Computed values

A Pt atom (bonded to 1 O at 2.00 Å and 9 Pt at 2.61 to 2.99 Å; bonded to the added O; 2.3 Å into the electrode from the electrode's outer plane) at interstitial O (2.9 Å into the electrode from the electrode's outer plane) in a stack of amorphous HfO2 between Pt(111) electrodes was studied in PBEsol ΔSCF on r2SCAN geometries (remark: atoms' shifts narrowly missed their lab check; one small model of the interface; the stack has a lower, rebuilt form; includes a wider rearrangement of the stack), where its Pt 4f XPS chemical shift from the mean line of the electrode interior in the defect-free stack equals 0.40 eV, its Pt 4f core-level shift in the initial-state approximation, relative to the average for atoms inside the electrode in the absence of the defect equals 0.29 eV and its screening term of ΔBE(Pt 4f) vs. avg. BE inside the electrode without the defect equals 0.11 eV.